Simulation summary

bimolecular oxidative-addition reaction between Pt(CH<sub>3</sub>)<sub>2</sub>(CO)<sub>2</sub>(g) and CH<sub>3</sub>CH<sub>2</sub>I(g) producing Pt(C<sub>2</sub>H<sub>5</sub>)(CH<sub>3</sub>)<sub>2</sub>I(CO)<sub>2</sub>(g) by ωB97X-D3(BJ) => r(C···I) in the product (cleaved bond) 3.47 angstrom, Mayer bond order between the formerly bonded C and I atoms in the product 0.02, new Pt–C bond length in the product 2.08 angstrom, Mayer bond order (MBO) of the newly formed Pt–C bond in the product 0.85, new Pt–I bond length in the product 2.70 angstrom, Mayer bond order (MBO) of the newly formed Pt–I bond in the product 0.67